Formula  Symmetry  Method  Remark  Result
Co2 Ga3 Hf1  P6/mmm  r²SCAN  -  atomic volume 14.1 Å³ per atom
RbDy2Cl7  Pnma  r2SCAN+rVV10  -  11 component of the elastic stiffness tensor in Voigt notation 24.6 GPa; 12 component of the elastic stiffness tensor in Voigt notation 6.9 GPa; 13 component of the elastic stiffness tensor in Voigt notation 11.9 GPa; 22 component of the elastic stiffness tensor in Voigt notation 64.4 GPa; 23 component of the elastic stiffness tensor in Voigt notation 24.8 GPa; 33 component of the elastic stiffness tensor in Voigt notation 73.3 GPa
Cd1 F8 Sr3  I4/mmm  r²SCAN  -  formation energy per atom -3.79 eV per atom
Fe6B2P  Immm  r²SCAN  -  distance between nearest boron atoms 1.83 Å; shortest Fe–B bond length 2.09 Å; shortest Fe–P bond length 2.31 Å
C28H38Cl2Cu2N2P2PtS2  P-1  r2SCAN+rVV10  -  bulk elastic modulus 11 GPa
Mn1 O4 Ti1  Cccm  r2SCAN+U  -  avg. Bader charge (Mn) 1.97 e; avg. Bader charge (Ti) 2.42 e; avg. Bader charge (O) -1.10 e
Fe3 Ni2 Rh3  Immm  r2SCAN + spin-orbit coupling  -  orbital magnetic moment of nickel with spins along c 0.061 μB; orbital moment per Ni atom (M ∥ a) 0.052 μB
Ba2MgIr4Si4  Cmcm  r²SCAN  -  formation energy per atom -0.87 eV per atom
Hf1 Nb1 O4  I4_1md  HSE06  -  size of the largest magnetic moment inside any niobium atomic sphere 0.47 μB
Ag1 Ga4 Rh1 Y2  Amm2  r²SCAN  metallic, and in good metals electrons carry most of the heat  B/G ratio 1.93; longitudinal elastic wave velocity (v_l) 4.82 km/s; S-wave velocity V_S 2.66 km/s; mean sound velocity v_m 2.97 km/s; Debye temperature T_D 334 K; minimum phonon thermal conductivity 0.81 W m-1 K-1
Sc5 Te4  I4/m  r2SCAN+rVV10  -  Sc 3d orbital occupancy per atom 2.0; occupied Sc 3d band center relative to the Fermi level -1.99 eV; Te 5s orbital occupancy per atom 1.7; occupied Te 5s band center relative to the Fermi level -12.36 eV; Te 5p orbital occupancy per atom 4.6; occupied Te 5p band center relative to the Fermi level -4.00 eV
Ca2GaTaO6  C2/m  r²SCAN  -  avg. Bader charge (Ca) 1.61 e; avg. Bader charge (Ga) 2.04 e; avg. Bader charge (Ta) 2.99 e; avg. Bader charge (O) -1.38 e
CaInUCl6  P-31c  r2SCAN+U  -  distance to the convex hull 45 meV atom⁻¹; calculated density 3.34 g/cm^3
Cu1 Pd1 Sb4  P2_1/c  r²SCAN  -  unscreened free-electron (Drude) plasma energy 4.30 eV; lowest unscreened intraband plasma energy over electric-field directions 4.15 eV; lowest-energy plasmon 15.83 eV; plasmonic quality factor −ε_1/ε_2 at 633 nm 0.23; solar absorptance of an opaque sample 33 %; light transmittance τ_v of a 10 nm layer 13 %
YNi2Te3  P21/m  r²SCAN  -  Y 4d PDOS at E_F (states/eV/Y atom) 0.46; Ni 3d PDOS at E_F (states/eV/Ni atom) 1.05; Te 5s PDOS at E_F (states/eV/Te atom) 0.017; Te 5p PDOS at E_F (states/eV/Te atom) 0.60
Al1 Mg1 Sc1 Y1  F-43m  r²SCAN  -  Y 4d orbital occupancy per atom 2.6; occupied Y 4d band center relative to the Fermi level -1.63 eV; Sc 3d orbital occupancy per atom 1.9; occupied Sc 3d band center relative to the Fermi level -1.19 eV; Al 3p orbital occupancy per atom 2.8; occupied Al 3p band center relative to the Fermi level -1.95 eV
MnF2·2H2O  C2/m  r2SCAN+U+rVV10  -  mean Mn Bader volume 9.9 Å^3; mean O Bader volume 16.9 Å^3; mean H Bader volume 1.6 Å^3; mean F Bader volume 14.6 Å^3
H4 N1 O8 V3  P2_1/m  r2SCAN+rVV10  -  band gap pressure coefficient 19.8 meV/GPa; computed band-gap deformation potential dE_g/d ln V -0.55 eV; computed rate of change of the minimum vertical gap with the natural logarithm of volume -0.29 eV; bulk modulus 27.6 GPa
C1 Ta1 Ti3  C2/m  r²SCAN  -  main component V_zz of the EFG tensor at Ta -11.8 ×10²¹ V/m²; Ta-site field-gradient asymmetry parameter 0.77; abs(C_Q) for Ta 902 MHz; highest pure quadrupole resonance frequency of tantalum 181 MHz; main component V_zz of the EFG tensor at C -0.41 ×10²¹ V/m²; C-site field-gradient asymmetry parameter 0.73
KFeCl4  Pnna  r2SCAN+U+rVV10  -  avg. Bader charge (K) 0.87 e; avg. Bader charge (Fe) 1.62 e; avg. Bader charge (Cl) -0.62 e
Cr3 Hf2 Ir1  P6_3/mmc  r²SCAN  -  Hf 5d PDOS at E_F (states/eV/Hf atom) 0.57; Cr 3d PDOS at E_F (states/eV/Cr atom) 0.74; Ir 5d PDOS at E_F (states/eV/Ir atom) 0.37
C10H24BrN2NaO5  C2  r2SCAN+rVV10  -  in-plane m_e* 4.3 m0; conduction-band density-of-states effective mass 4.3 m0; conduction band effective density of states N_c at 300 K 2.2e+20 cm⁻³; energy separation to the next conduction band 0.13 eV; effective mass of holes 25 m0; in-plane hole mass 18 m0
Ca3CuIrO6  C2/c  r²SCAN  -  conduction-band density-of-states effective mass 16 m0; conduction band effective density of states N_c at 300 K 1.6e+21 cm⁻³; separation between the lowest conduction band and the next one of the same spin 0.40 eV; effective mass of holes 3.5 m0; hole DOS effective mass 3.9 m0; 300 K effective density of valence-band states N_V 1.9e+20 cm⁻³
Ca1 Mg1 Se2  Cmcm  r2SCAN+rVV10  -  conduction-band density-of-states effective mass 0.69 m0; conduction band effective density of states N_c at 300 K 1.4e+19 cm⁻³; energy separation to the next conduction band 0.01 eV; effective mass of holes 0.63 m0; hole DOS effective mass 0.82 m0; 300 K effective density of valence-band states N_V 1.9e+19 cm⁻³